Relaxed structures from a DFT study of the aqueous equilibrium [Ru(C2O4)(H2O)4] ⇌ [Ru(C2O4)(OH)(H2O)3]⁻ + H⁺; ligand, in any protonation state: oxalate

They can include metastable forms and fragments. Learned potentials proposed many of the starting structures.

A dissolved species (2 C, 7 H, 8 O and 1 Ru atoms, charge -1, singlet), relaxed in B3LYP-D4 in a continuum of water:
18
pbc="F F F"
Ru -0.316 -0.004 0.206
O 0.279 0.658 -1.682
C 1.54 0.798 -1.843
O 2.09 1.175 -2.891
C 2.412 0.448 -0.595
O 1.758 0.056 0.433
O 3.647 0.555 -0.657
O -0.564 1.916 0.946
O -0.154 -2.081 -0.538
O -2.461 0.007 -0.178
O -0.772 -0.66 2.231
H -0.873 0.132 2.787
H 0.585 -2.559 -0.129
H 0.188 2.467 0.685
H -2.973 -0.575 0.409
H -2.814 0.897 -0.011
H 0.042 -2.099 -1.49
H -1.616 -1.133 2.317

A dissolved species (2 C, 9 H, 9 O and 1 Ru atoms, charge -1, singlet), relaxed in B3LYP-D4 in a continuum of water:
21
pbc="F F F"
Ru -0.549 0.354 -0.196
O 1.001 -2.663 1.326
C 1.758 -1.781 0.836
O 2.464 -1.902 -0.202
C 1.827 -0.429 1.573
O 0.975 0.465 1.251
O 2.711 -0.28 2.442
O -1.873 1.159 1.178
O -2.174 0.365 -1.636
O 0.752 -0.484 -1.781
O -1.309 -1.547 0.454
O 0.106 2.304 -0.839
H 0.971 2.53 -0.457
H -1.384 1.443 1.964
H 1.163 0.219 -2.309
H -1.957 0.826 -2.463
H -0.595 -2.081 0.881
H -0.494 2.996 -0.514
H -2.957 0.826 -1.291
H 1.503 -0.986 -1.385
H -1.939 -1.336 1.166

A dissolved species (2 C, 7 H, 8 O and 1 Ru atoms, charge -1, singlet), relaxed in B3LYP-D4 in a continuum of water:
18
pbc="F F F"
Ru -0.069 0.083 0.27
O 1.263 -1.262 -0.609
C 1.598 -0.995 -1.814
O 2.389 -1.663 -2.5
C 0.925 0.274 -2.426
O 0.125 0.896 -1.645
O 1.181 0.602 -3.596
O 1.471 1.244 1.026
O -0.131 -0.871 2.225
O -1.445 1.58 1.053
O -1.747 -1.153 -0.493
H 2.239 1.185 0.44
H -1.904 1.314 1.867
H -2.086 -1.792 0.153
H 0.603 -0.526 2.762
H -0.96 2.387 1.296
H -2.523 -0.629 -0.752
H -0.93 -0.673 2.742

A dissolved species (2 C, 7 H, 8 O and 1 Ru atoms, charge -1, singlet), relaxed in B3LYP-D4 in a continuum of water:
18
pbc="F F F"
Ru 0.019 0.291 -0.115
O -0.201 -1.6 -0.975
C -0.256 -2.593 -0.171
O -0.362 -3.782 -0.515
C -0.189 -2.226 1.345
O -0.079 -0.98 1.596
O -0.247 -3.13 2.197
O 0.053 1.568 -1.785
O -2.12 0.516 -0.097
O 0.309 2.304 0.67
O 2.151 0.019 -0.171
H 0.829 1.404 -2.341
H -2.455 0.961 0.699
H -2.42 1.069 -0.838
H -0.468 2.681 1.115
H 0.279 2.639 -0.262
H 2.552 0.45 -0.945
H 2.604 0.41 0.594

A dissolved species (2 C, 7 H, 8 O and 1 Ru atoms, charge -1, singlet), relaxed in B3LYP-D4 in a continuum of water:
18
pbc="F F F"
Ru 0.147 0.03 0.311
O 0.114 -0.824 -1.648
C -0.913 -0.533 -2.347
O -1.133 -0.929 -3.505
C -1.949 0.406 -1.648
O -1.643 0.774 -0.463
O -2.982 0.741 -2.253
O 1.164 1.78 -0.415
O -0.927 -1.679 1.057
O 0.143 0.909 2.211
O 1.994 -0.795 1.106
H 2.796 -0.524 0.63
H -1.038 -1.625 2.021
H 1.281 2.41 0.317
H -0.749 1.187 2.461
H 2.089 -0.416 1.998
H 2.063 1.603 -0.738
H -0.458 -2.517 0.906

A dissolved species (2 C, 9 H, 9 O and 1 Ru atoms, charge -1, singlet), relaxed in B3LYP-D4 in a continuum of water:
21
pbc="F F F"
Ru -0.007 -0.691 -0.322
O -1.038 2.73 0.802
C -0.045 2.188 1.361
O 1.162 2.526 1.213
C -0.328 0.989 2.285
O -0.333 -0.165 1.75
O -0.533 1.216 3.498
O -1.69 -2.024 -0.147
O 0.269 -1.409 -2.259
O 1.754 0.527 -0.526
O 1.27 -2.281 0.372
O -1.366 0.797 -1.074
H 0.504 -0.681 -2.853
H -1.115 1.104 -1.96
H 1.743 -2.68 -0.378
H -1.924 -2.384 -1.02
H 1.715 1.327 0.054
H -2.497 -1.58 0.162
H 1.868 0.86 -1.43
H -1.375 1.602 -0.5
H 1.969 -1.974 0.973

A dissolved species (2 C, 7 H, 8 O and 1 Ru atoms, charge -1, singlet), relaxed in B3LYP-D4 in a continuum of water:
18
pbc="F F F"
Ru 0.049 0.122 0.305
O 0.38 -0.711 -1.634
C -0.612 -0.62 -2.431
O -0.636 -1.039 -3.603
C -1.881 0.08 -1.845
O -1.779 0.482 -0.635
O -2.894 0.21 -2.554
O 0.748 2.03 -0.406
O -0.72 -1.755 1.018
O -0.504 0.968 2.142
O 2.012 -0.267 1.163
H 2.031 -0.192 2.132
H -0.982 -1.665 1.95
H 0.525 2.733 0.229
H 0.275 1.186 2.676
H 2.341 -1.161 0.978
H 1.714 2.073 -0.495
H -0.067 -2.475 1.01

A dissolved species (2 C, 9 H, 9 O and 1 Ru atoms, charge -1, singlet), relaxed in B3LYP-D4 in a continuum of water:
21
pbc="F F F"
Ru -0.353 -0.066 0.51
O 1.291 1.41 -2.545
C 1.034 0.177 -2.492
O 1.88 -0.753 -2.388
C -0.452 -0.226 -2.556
O -1.084 -0.33 -1.454
O -0.957 -0.423 -3.681
O 0.267 0.193 2.569
O -1.339 -1.836 0.962
O 0.623 1.873 0.06
O 1.394 -1.275 0.222
O -2.152 1.073 0.869
H -0.29 -0.298 3.196
H 1.168 -0.136 2.729
H -1.218 -2.034 1.902
H 1.423 2.014 0.59
H 0.925 1.902 -0.878
H 1.686 -1.255 -0.724
H 1.113 -2.192 0.388
H -2.883 0.482 1.118
H -2.076 1.701 1.606

A dissolved species with 12 outer waters (2 C, 31 H, 20 O and 1 Ru atoms, charge -1, singlet), relaxed in B3LYP-D4 in a continuum of water:
54
pbc="F F F"
Ru -0.744 -0.169 0.135
O -0.077 -0.196 -1.857
C 1.194 -0.156 -2.021
O 1.775 -0.11 -3.113
C 2.013 -0.173 -0.702
O 1.325 -0.201 0.367
O 3.262 -0.156 -0.73
O -0.722 1.941 0.083
O -0.934 -2.338 0.242
O -2.883 -0.163 -0.25
O -1.172 -0.141 2.265
H -1.122 0.784 2.61
H -0.184 -2.803 0.697
H 0.077 2.268 -0.371
H -3.381 -0.531 0.506
H -3.195 0.756 -0.441
H -1.033 -2.748 -0.657
H -2.04 -0.531 2.483
O -3.256 -1.367 -2.733
H -2.864 -0.593 -3.198
H -3.252 -1.055 -1.8
O 1.821 3.045 -0.841
H 2.048 3.044 0.123
H 1.747 3.981 -1.078
O -0.375 2.392 2.559
H -0.54 2.319 1.542
H -0.85 3.181 2.859
O -1.942 1.017 -3.471
H -2.366 1.582 -2.79
H -1.186 0.61 -2.988
O 1.099 -3.474 1.625
H 0.802 -4.189 2.208
H 1.259 -2.699 2.22
O 1.398 -1.091 2.957
H 0.447 -0.858 2.975
H 1.674 -0.695 2.102
O -3.215 -1.96 1.83
H -3.763 -2.696 2.139
H -2.484 -2.355 1.303
O -2.917 2.34 -1.15
H -2.012 2.316 -0.661
H -3.356 3.165 -0.901
O 2.338 2.885 1.86
H 2.902 2.08 1.912
H 1.456 2.64 2.217
O -1.323 -3.242 -2.273
H -1.733 -4.118 -2.341
H -2.036 -2.6 -2.531
O 5.077 -0.348 -2.803
H 4.38 -0.273 -2.11
H 5.903 -0.442 -2.306
O 4.093 0.712 1.759
H 3.873 0.353 0.865
H 4.994 1.059 1.676

A dissolved species with 12 outer waters (2 C, 31 H, 20 O and 1 Ru atoms, charge -1, singlet), relaxed in B3LYP-D4 in a continuum of water:
54
pbc="F F F"
Ru -0.852 -0.234 0.874
O 0.07 0.526 -0.851
C 1.35 0.584 -0.822
O 2.07 0.959 -1.759
C 1.996 0.146 0.522
O 1.173 -0.245 1.414
O 3.231 0.194 0.664
O -1.08 1.702 1.683
O -0.775 -2.279 0.124
O -2.884 -0.152 0.119
O -1.641 -1.067 2.718
H -2.013 -0.344 3.287
H -0.082 -2.842 0.559
H -0.307 2.265 1.502
H -3.507 -0.68 0.644
H -3.198 0.787 0.156
H -0.671 -2.404 -0.857
H -2.356 -1.707 2.5
O -1.099 -0.105 -3.285
H -0.805 0.177 -2.391
H -0.393 0.273 -3.857
O 1.201 1.054 -4.363
H 1.514 1.093 -3.426
H 1.094 1.979 -4.63
O -0.916 3.14 -1.461
H -0.601 2.214 -1.447
H -1.747 3.093 -0.938
O -3.021 2.523 0.279
H -3.641 3.075 0.778
H -2.241 2.288 0.92
O 0.962 3.554 0.593
H 0.317 3.545 -0.153
H 0.908 4.448 0.959
O -3.176 -2.888 1.38
H -2.365 -2.853 0.821
H -3.247 -3.807 1.677
O 5.187 0.99 -1.063
H 5.986 0.721 -0.586
H 4.436 0.716 -0.478
O -0.52 -2.649 -2.536
H -0.755 -1.767 -2.927
H -1.19 -3.264 -2.87
O 0.889 -1.945 3.544
H -0.071 -1.761 3.453
H 1.268 -1.283 2.925
O -2.14 1.236 3.982
H -3.033 1.611 3.963
H -1.695 1.549 3.122
O 1.048 -3.754 1.48
H 0.702 -4.626 1.724
H 1.024 -3.22 2.314
O 4.854 -0.243 -3.519
H 5.007 0.181 -2.64
H 5.735 -0.508 -3.82
